Calculations on Pb2SnNbO6 in P4/mmm (9 GPa) with revTPSS yield a DOS(EF) of 0.388 states/eV per atom.

Calculations on PtTeSe in P3m1 with r2SCAN+rVV10 (remark: doubtful: it includes the strain energy of another functional's geometry) yield a formation energy per atom of -0.42 eV atom⁻¹.

Calculations on Ta3Nb2C5 in R-3m with revPBE yield a mean density of states in a window of roughly ±0.2 eV centred on EF of 0.336 states/eV per atom.

With PBEsol, we obtain for ordered Ga1.5Al0.5O3 in Cm (9 GPa) a largest Ga–ligand distance in the first coordination shell of 2.028 Å and a volume change of -4.666 %.

Calculations on silver selenide in Fm-3m ((001) in-plane biaxial strain of +1.2%) with PBEsol yield a strain energy of 0.295 meV/atom and an average in-plane stress (tensile positive) of 0.251 GPa.

Calculations on ordered In0.75Ga0.25Se in I-42m (+1.5% axial strain in the [001] direction) with PBEsol yield a strain energy of 1.202 meV/atom and a uniaxial stress σ (positive in tension) of 1.033 GPa.

Calculations on GeZrO3 in Pm-3m with LAK yield a Hill-averaged shear modulus GH of 72.37 GPa, a VRH-averaged elastic modulus E of 189.4 GPa, an elastic tensor component C11 of 313.4 GPa, an elastic tensor component C12 of 90.44 GPa and an elastic tensor component C44 of 53.81 GPa.

Calculations on CdI2-type hafnium diselenide with optB88-vdW yield a volume per atom of 25.6 Å³ per atom.

Calculations on WGeSi in Pmc21 with PBE yield a mean density of states in a window of roughly ±0.4 eV centred on EF of 0.120 states/eV per atom.

With PBE, we obtain for IrCoNiSi6 in I4mm a formation energy per atom of -0.45 eV atom⁻¹.

With PET-OMAD-S (machine-learned potential), we obtain for epsilon-iron monosilicide (12 GPa) a lowest zone-center optical phonon frequency (negative if imaginary) of 213.2 cm-1.

With SevenNet-0 (machine-learned potential), we obtain for CrFeZnGa in P4mm an elastic tensor component C44 of 64.69 GPa, a Hill-averaged Poisson ratio of 0.345, a longitudinal wave velocity of the polycrystalline aggregate of 4.875 km/s, a shear sound speed (polycrystalline) of 2.372 km/s and a Debye temperature from elastic wave velocities of 338.5 K.

Calculations on MgGaAlSe4 in I-4 (4 GPa) with r2SCAN+D4 yield a lowest zone-center optical phonon frequency (negative if imaginary) of 85.56 cm-1, an ε∞ (isotropic average) of 5.710, a long-wavelength refractive index n∞ averaged over polarisation directions of 2.389 and a ne − no of 0.035.

With LDA, we obtain for Pb2NCl in P-4m2 a volume per atom of 24.8 Å³ per atom.

With LDA, we obtain for H-LaBO3 in P21/m a theoretical lowest direct band-gap energy E_dir of 4.316 eV.

Calculations on 6H-cadmium iodide in P3m1 with r2SCAN+rVV10 yield a bulk modulus K of 19 GPa. As measured, CdI2 (phase not stated) has a bulk modulus of 17.4 GPa.

With PBEsol, we obtain for TiTaAl4 in Amm2 a largest Ta–ligand distance in the first coordination shell of 3.011 Å.

Calculations on ScZnTlC2 in P-4m2 with PBEsol yield a theoretical band gap Eg of 0.00 eV.

With PBE, we obtain for Fe4CoPt3 in I4/mmm ((001) in-plane biaxial strain of +2.4%) (remark: doubtful) a strain energy of 9.666 meV/atom.

Calculations on CdI2-type platinum diselenide with PBE+D3(BJ) (remark: without LO-TO splitting) yield a highest optical phonon frequency at Γ of 217 cm-1.

With PET-OMAD-S (machine-learned potential), we obtain for BaCaMg4As4 in P2/m a formation energy per atom of -0.93 eV atom⁻¹.

Calculations on Pb2HfZrO6 in P4/mmm with PBEsol (remark: doubtful) yield a me* of 0.26 mₑ.

Calculations on NaBiO2 in C2/c with PBE yield a ⟨dNN⟩ (Na site, 6-fold coordination) of 2.572 Å.

Calculations on Pb5HfCr4O15 in Cmm2 with r²SCAN yield a total magnetic moment per atom of 0.00 μB/atom.

Calculations on AlBN2 in P-4m2 ((110) in-plane biaxial strain of +1%) with PBE yield a me* of 0.43 mₑ.

Calculations on ScGa2Al2N5 in C2/m with PBE yield a ρ of 5.313 g/cm3, a mean nearest-neighbour (NN) spacing of 2.060 Å, a unit-cell edge length a of 9.902 Å, a b of 3.016 Å, a lattice parameter c of 7.393 Å and an interaxial angle β in the conventional cell of 119.2 °.

With WC, we obtain for PtNiCo2 in C2/m a total magnetic moment per atom of 1.09 μB/atom.

With PBE, we obtain for MnPtTe2 in P-3m1 a unit-cell edge length a of 4.311 Å, a lattice parameter c of 5.541 Å, a ρ of 9.408 g/cm3 and a mean nearest-neighbour (NN) spacing of 2.801 Å.

With PBE, we obtain for TaCr5N6 in P-6m2 (-3% biaxial strain in the (0001) plane) a lattice strain Δd/d0 of the (0001) planes of 1.265 %.

Calculations on MoSeTe in P-3m1 ((0001) in-plane biaxial strain of +3%) with r2SCAN+rVV10 yield a theoretical band gap Eg of 0.34 eV.

Calculations on tetragonal tungsten trioxide in P4/nmm ((001) in-plane biaxial strain of -1.6%) with WC yield a strain energy of 10.25 meV/atom and an average in-plane stress (tensile positive) of -7.372 GPa.

With PBE, we obtain for RuNi6Al in P4/mmm (+0.8% axial strain in the [110] direction) a volume per atom of 11.6 Å³ per atom.